Within r²SCAN+rVV10, C30H28N2O4S4 (P-1, triclinic) is found to have an electron effective mass me* (20° off the b-axis) of 1.5 m_0 and an electron eff. mass (20° off the (100) normal) of 4.2 m_0.
magnesium metaborate (Pbcn, orthorhombic) was studied in r²SCAN shifted to the HSE06 gap, where its static index of refraction (electronic only) equals 1.61, its high-frequency dielectric constant equals 2.59, its index of refraction at 589 nm equals 1.62, its Δn(λ → ∞) equals 0.091, its 589 nm birefringence equals 0.094 and its Abbe no. equals 76. In the lab, MgB2O4 (phase not stated) shows a refractive index of 1.66 (at 589 nm, greatest principal value).
Li8Hg3 (R-3m, rhombohedral) was studied in DFT-r2SCAN, where its 450 nm reflectance equals 88 %, its 550 nm reflectance equals 90 %, its 633 nm reflectance equals 90 % and its 650 nm reflectance equals 90 %.
Within DFT-r2SCAN, Ti5Ga6 (Immm, orthorhombic) is found to have an electronic DOS at the Fermi energy of 0.50 per eV per atom.
RbClF6 (R-3, rhombohedral) was studied in DFT-r2SCAN, where its ΔE(VB1–VB2) equals 1.46 eV.
Within DFT-r2SCAN, Hf3Cu4Zn2 (C2/m, monoclinic) is found to have a bulk modulus of 117 GPa.
Within r²SCAN + SOC, Ba4PdBi2Sb2 (C2/m, monoclinic) is found to have a valence-band spin-splitting energy of 0.00 meV, an α (VB spin splitting) of 0.00 eV Å, a CB spin splitting of 0.00 meV and a conduction-band spin-splitting coefficient α of 0.00 eV Å.
Cs2PtH6 (Fm-3m, cubic) was studied in r²SCAN + SOC, where its r²SCAN bandgap including SOC equals 4.12 eV.